DFT results

NaLi2MoO4 (space group I-42m) was studied in PBEsol, where its net magnetic moment equals 0.12 μB/atom.